{"compound": "m-HfO2", "system": "Ta incorporated on the Hf sublattice next to N at an interstitial site (Ta(Hf)–N(i)), charge -3, spin 1/2, about C1 symmetry", "method": "r²SCAN on HSE06 geometries", "spin population summed over all Hf atoms [electrons]": 0.12, "spin population summed over all N atoms [electrons]": 0.03, "spin population summed over all O atoms [electrons]": 0.22, "spin population summed over all Ta atoms [electrons]": 0.62}